First-principles data

We ran DFT-PBEsol on TiFe2Ga5 (I4/mmm) and found that its mean density of states in a window of roughly ±0.2 eV centred on EF is 0.891 states/eV per atom, its spin polarization near the Fermi level is -59.91 % and its maximum local spin moment is 1.556 μ_B.